DFT results

GGA-PBEsol predicts that ordered Mg<sub>0.5</sub>Zn<sub>0.25</sub>Cd<sub>0.25</sub>S<sub>0.75</sub>Se<sub>0.25</sub> (#123) (remark: doubtful: the cell and its end members may not have kept one structure) has an enthalpy of mixing ΔH<sub>mix</sub> from the P4/mmm end members Mg<sub>2</sub>Cd<sub>2</sub>S<sub>3</sub>Se and Mg<sub>2</sub>Zn<sub>2</sub>S<sub>3</sub>Se of 22.59 meV per atom.